According to r²SCAN, Ba3TiO5 (P4/ncc, No. 130) has a magnetization M of 0.00 μ_B/atom.